DFT results

At the DFT (PBEsol) level, La$_{4}$CuIn in P4/mmm shows a lowest optical phonon frequency at Γ (imaginary shown as negative) of 30.88 cm⁻¹. At the HSE06 hybrid DFT level, FeNi$_{2}$Ge in Fm-3m shows a N(E) within ~0.2 eV of E$_{F}$ of 0.336 states/eV per atom, a spin polarization near the Fermi level of -16.21 % and a maximum atom-resolved spin moment of 3.385 Bohr magnetons.